DFT results

| crystal | symmetry | case | functional | result |
|---|---|---|---|---|
| NbW2CN2 | Cm | Ta substituting for Nb, 25% Ta | LAK | mean density of states in a window of roughly ±0.4 eV centred on E_F 0.267 states/eV per atom |
| CaSrPCl | P4/mmm, No. 123 | (110) face, 12.1 Å film | r2SCAN | surface formation energy 0.33 J/m2 |